Formula & System & Functional & Remark & Result \\
\hline
surface step N$_2$H$_4$* + Cl* → NH$_2$NH* + HCl* on an Rh(111) slab carrying 4.0 preadsorbed Cl atoms per nm² & cell cross-section 1.01 nm^2 & rev-vdW-DF2 & not checked against measurements; an adsorbed state may be short-lived & reaction energy relative to isolated adsorbed species, without coadsorbate interactions 1.05 eV \\
aqueous cleavage of the B-N bond of B(NH2)(OH)-NHB(NH2)2 (a cluster model of boron nitride) by HF2⁻ & 3 additional explicit water molecules, 1 M etchant, associative mechanism & LC-ωPBE-D3(BJ)/SMD//B3LYP-D4 & this method missed its lab check; the change with temperature is unreliable & lg(k/s⁻¹) per bond from Eyring theory at 80 °C and c(etchant) = 1 mol/L 2.6 \\
Σ75 (7-51)[11-2] symmetric tilt grain boundary in diamond-cubic Ge & - & r²SCAN & not checked against measurements & σ$_{GB}$ (grain boundary energy) 0.421 J/m^2; grain-boundary free volume per unit area 0.07 Å \\
polar orthorhombic (Pca21) Hf0.5Zr0.5O2 with Sc on 12.5% of the cation sites and compensating vacancies on 3.12% of the O sites & (111) film at 0% biaxial strain, one quasi-random Hf14Zr14Sc4O62 cell, single domain, axis 1 the long one and 3 along the polarization as counted from fluorite & GGA-PBEsol & not checked against measurements & piezoelectric coefficient e$_{31}$ 0.71 C/m2; piezoelectric coefficient e$_{32}$ -1.24 C/m2; piezoelectric coefficient e$_{15}$ 0.08 C/m2; piezoelectric coefficient e$_{24}$ 0.84 C/m2 \\